Y2PtSe in #63 by DFT (r2SCAN) → electrons per atom (filled shells, Y 4d) 2.0, band centre from the Fermi level (filled shells, Y 4d) -3.05 eV, electrons per atom (filled shells, Pt 5d) 9.0, band centre from the Fermi level (filled shells, Pt 5d) -3.45 eV, electrons per atom (filled shells, Se 4p) 4.7, band centre from the Fermi level (filled shells, Se 4p) -4.73 eV
Hf3NiPd2GaAl2 in #38 by DFT (r2SCAN) → electrons per atom (filled shells, Hf 5d) 2.9, band centre from the Fermi level (filled shells, Hf 5d) -2.71 eV, electrons per atom (filled shells, Ni 3d) 8.9, band centre from the Fermi level (filled shells, Ni 3d) -2.42 eV, electrons per atom (filled shells, Pd 4d) 9.1, band centre from the Fermi level (filled shells, Pd 4d) -4.37 eV
Pt2CuGe in #63 by DFT (r2SCAN) → electrons per atom (filled shells, Pt 5d) 9.0, band centre from the Fermi level (filled shells, Pt 5d) -3.69 eV, electrons per atom (filled shells, Cu 3d) 9.7, band centre from the Fermi level (filled shells, Cu 3d) -2.52 eV, electrons per atom (filled shells, Ge 4s) 1.5, band centre from the Fermi level (filled shells, Ge 4s) -9.46 eV
Ag3Au8Zn2 in #65 by DFT (r2SCAN) → electrons per atom (filled shells, Ag 4d) 9.9, band centre from the Fermi level (filled shells, Ag 4d) -4.44 eV, electrons per atom (filled shells, Au 5d) 9.8, band centre from the Fermi level (filled shells, Au 5d) -4.51 eV, electrons per atom (filled shells, Zn 3d) 10, band centre from the Fermi level (filled shells, Zn 3d) -7.65 eV
NiPt2Au in R-3m by DFT (r2SCAN) → electrons per atom (filled shells, Ni 3d) 8.6, band centre from the Fermi level (filled shells, Ni 3d) -2.54 eV, electrons per atom (filled shells, Pt 5d) 9.0, band centre from the Fermi level (filled shells, Pt 5d) -3.40 eV, electrons per atom (filled shells, Au 5d) 9.7, band centre from the Fermi level (filled shells, Au 5d) -4.48 eV
Ca3Ru2Zn9 in #71 by DFT (r2SCAN) → electrons per atom (filled shells, Ru 4d) 8.1, band centre from the Fermi level (filled shells, Ru 4d) -1.76 eV, electrons per atom (filled shells, Zn 3d) 10, band centre from the Fermi level (filled shells, Zn 3d) -7.38 eV
La2Pt4GeAs3 in #115 by DFT (r2SCAN) → electrons per atom (filled shells, Ge 4s) 1.5, band centre from the Fermi level (filled shells, Ge 4s) -8.86 eV, electrons per atom (filled shells, Ge 4p) 2.7, band centre from the Fermi level (filled shells, Ge 4p) -3.80 eV, electrons per atom (filled shells, As 4s) 1.6, band centre from the Fermi level (filled shells, As 4s) -11.91 eV
Y4PdPS2 in #10 by DFT (r2SCAN) → electrons per atom (filled shells, S 3p) 4.7, band centre from the Fermi level (filled shells, S 3p) -5.02 eV
C10H10Cl2N6O in #2 by r²SCAN+rVV10 → electrons per atom (filled shells, C 2p) 2.7, band centre from the valence band top (filled shells, C 2p) -5.41 eV, electrons per atom (filled shells, H 1s) 0.6, band centre from the valence band top (filled shells, H 1s) -6.31 eV, electrons per atom (filled shells, O 2p) 4.7, band centre from the valence band top (filled shells, O 2p) -3.27 eV
RbAgPdCl6 in #149 by r²SCAN+rVV10 → electrons per atom (filled shells, Rb 4p) 6.0, band centre from the valence band top (filled shells, Rb 4p) -9.56 eV, electrons per atom (filled shells, Ag 4d) 9.9, band centre from the valence band top (filled shells, Ag 4d) -1.60 eV, electrons per atom (filled shells, Pd 4d) 8.2, band centre from the valence band top (filled shells, Pd 4d) -4.32 eV
Sc2Zr in R32 by DFT (r2SCAN) → electrons per atom (filled shells, Sc 3d) 1.8, band centre from the Fermi level (filled shells, Sc 3d) -0.92 eV, electrons per atom (filled shells, Zr 4d) 3.2, band centre from the Fermi level (filled shells, Zr 4d) -0.99 eV
La5In2Ge in #55 by DFT (r2SCAN) → electrons per atom (filled shells, La 5d) 2.1, band centre from the Fermi level (filled shells, La 5d) -1.46 eV, electrons per atom (filled shells, La 4f) 0.1, band centre from the Fermi level (filled shells, La 4f) -0.95 eV, electrons per atom (filled shells, In 5s) 1.2, band centre from the Fermi level (filled shells, In 5s) -5.19 eV
La5Co5Ga in #63 by DFT (r2SCAN) → electrons per atom (filled shells, Ga 4s) 1.2, band centre from the Fermi level (filled shells, Ga 4s) -6.69 eV, electrons per atom (filled shells, Ga 4p) 2.3, band centre from the Fermi level (filled shells, Ga 4p) -2.34 eV
La3YGe2 in #71 by DFT (r2SCAN) → electrons per atom (filled shells, Ge 4s) 1.4, band centre from the Fermi level (filled shells, Ge 4s) -7.90 eV, electrons per atom (filled shells, Ge 4p) 3.1, band centre from the Fermi level (filled shells, Ge 4p) -1.74 eV
FrCeS2 in P63/mmc by r²SCAN+rVV10 → electrons per atom (filled shells, Ce 5d) 1.7, electrons per atom (filled shells, Ce 4f) 1.2, band centre from the valence band top (filled shells, Ce 4f) -0.31 eV, electrons per atom (filled shells, S 3p) 4.9, band centre from the valence band top (filled shells, S 3p) -2.97 eV
La3Al3Sn2 in #63 by DFT (r2SCAN) → electrons per atom (filled shells, La 5d) 2.2, band centre from the Fermi level (filled shells, La 5d) -1.74 eV, electrons per atom (filled shells, La 4f) 0.1, band centre from the Fermi level (filled shells, La 4f) -1.56 eV, electrons per atom (filled shells, Al 3p) 2.1, band centre from the Fermi level (filled shells, Al 3p) -2.37 eV
RbK2BiBr6 in R3 by r²SCAN+rVV10 → electrons per atom (filled shells, Bi 6p) 2.0, electrons per atom (filled shells, Br 4p) 5.6, band centre from the valence band top (filled shells, Br 4p) -0.98 eV
TlCdPaBr6 in #163 by r²SCAN+rVV10 → electrons per atom (filled shells, Tl 6s) 2.0, band centre from the valence band top (filled shells, Tl 6s) -5.51 eV, electrons per atom (filled shells, Tl 6p) 0.8, electrons per atom (filled shells, Cd 4d) 10, band centre from the valence band top (filled shells, Cd 4d) -9.29 eV, electrons per atom (filled shells, Pa 6d) 2.2
Ca2PbSnCl8 in #10 by r²SCAN+rVV10 → electrons per atom (filled shells, Pb 6s) 2.0, band centre from the valence band top (filled shells, Pb 6s) -6.41 eV, electrons per atom (filled shells, Pb 6p) 1.2, electrons per atom (filled shells, Sn 5s) 2.0, band centre from the valence band top (filled shells, Sn 5s) -4.35 eV, electrons per atom (filled shells, Sn 5p) 1.3
Ti4Ni15Pd in #123 by DFT (r2SCAN) → electrons per atom (filled shells, Ti 3d) 3.0, band centre from the Fermi level (filled shells, Ti 3d) -2.89 eV, electrons per atom (filled shells, Ni 3d) 8.8, band centre from the Fermi level (filled shells, Ni 3d) -2.17 eV, electrons per atom (filled shells, Pd 4d) 9.4, band centre from the Fermi level (filled shells, Pd 4d) -3.37 eV
barium hexafluororhodate(IV) (BaRhF6) in #166 by DFT (r2SCAN) → electrons per atom (filled shells, Ba 5p) 6.0, band centre from the valence band top (filled shells, Ba 5p) -10.37 eV, electrons per atom (filled shells, Rh 4d) 6.6, band centre from the valence band top (filled shells, Rh 4d) -3.35 eV, electrons per atom (filled shells, F 2p) 5.6, band centre from the valence band top (filled shells, F 2p) -3.67 eV
Y6Sc2Zn in #136 by DFT (r2SCAN) → electrons per atom (filled shells, Y 4d) 2.2, band centre from the Fermi level (filled shells, Y 4d) -1.00 eV, electrons per atom (filled shells, Sc 3d) 1.7, band centre from the Fermi level (filled shells, Sc 3d) -0.78 eV, electrons per atom (filled shells, Zn 3d) 9.9, band centre from the Fermi level (filled shells, Zn 3d) -6.98 eV
BaSr2PbI8 in #10 by r²SCAN+rVV10 → electrons per atom (filled shells, Ba 5p) 6.0, band centre from the valence band top (filled shells, Ba 5p) -12.31 eV, electrons per atom (filled shells, Pb 6s) 2.0, band centre from the valence band top (filled shells, Pb 6s) -6.76 eV, electrons per atom (filled shells, Pb 6p) 1.5, electrons per atom (filled shells, I 5p) 5.6
Ce5Sn3 in I4/mcm by DFT (r2SCAN) → electrons per atom (filled shells, Sn 5p) 2.9, band centre from the Fermi level (filled shells, Sn 5p) -1.76 eV
Mn3Si in Fm-3m by DFT (r2SCAN) → electrons per atom (filled shells, Mn 3d) 5.9, band centre from the Fermi level (filled shells, Mn 3d) -2.58 eV, electrons per atom (filled shells, Si 3p) 3.2, band centre from the Fermi level (filled shells, Si 3p) -4.72 eV
NiNb3Se6 in P6322 by DFT (r2SCAN) → electrons per atom (filled shells, Ni 3d) 8.6, band centre from the Fermi level (filled shells, Ni 3d) -2.61 eV, electrons per atom (filled shells, Nb 4d) 4.2, band centre from the Fermi level (filled shells, Nb 4d) -2.71 eV, electrons per atom (filled shells, Se 4p) 4.4, band centre from the Fermi level (filled shells, Se 4p) -3.58 eV
Zr3Rh4Si4 in Immm by DFT (r2SCAN) → electrons per atom (filled shells, Zr 4d) 3.1, band centre from the Fermi level (filled shells, Zr 4d) -2.62 eV, electrons per atom (filled shells, Rh 4d) 8.3, band centre from the Fermi level (filled shells, Rh 4d) -3.21 eV, electrons per atom (filled shells, Si 3p) 2.9, band centre from the Fermi level (filled shells, Si 3p) -3.78 eV
Pd21Sn2P6 in #225 by DFT (r2SCAN) → electrons per atom (filled shells, Pd 4d) 9.2, band centre from the Fermi level (filled shells, Pd 4d) -3.33 eV, electrons per atom (filled shells, Sn 5s) 1.6, band centre from the Fermi level (filled shells, Sn 5s) -7.19 eV, electrons per atom (filled shells, Sn 5p) 2.4, band centre from the Fermi level (filled shells, Sn 5p) -3.84 eV
Mg2Rh3Sn2 in #160 by DFT (r2SCAN) → electrons per atom (filled shells, Rh 4d) 8.7, band centre from the Fermi level (filled shells, Rh 4d) -2.29 eV, electrons per atom (filled shells, Sn 5s) 1.4, band centre from the Fermi level (filled shells, Sn 5s) -7.97 eV, electrons per atom (filled shells, Sn 5p) 3.0, band centre from the Fermi level (filled shells, Sn 5p) -3.35 eV
Ba2Sr3InAl5 in P-6m2 by DFT (r2SCAN) → electrons per atom (filled shells, Al 3p) 2.6, band centre from the Fermi level (filled shells, Al 3p) -2.30 eV
Ba2NiP2 in #12 by r²SCAN+rVV10 → electrons per atom (filled shells, Ba 5p) 6.0, band centre from the Fermi level (filled shells, Ba 5p) -13.39 eV, electrons per atom (filled shells, Ni 3d) 9.0, band centre from the Fermi level (filled shells, Ni 3d) -1.57 eV, electrons per atom (filled shells, P 3p) 4.4, band centre from the Fermi level (filled shells, P 3p) -2.46 eV
Ca8Ir2Zn in #8 by DFT (r2SCAN) → electrons per atom (filled shells, Ir 5d) 8.9, band centre from the Fermi level (filled shells, Ir 5d) -2.01 eV, electrons per atom (filled shells, Zn 3d) 10, band centre from the Fermi level (filled shells, Zn 3d) -7.18 eV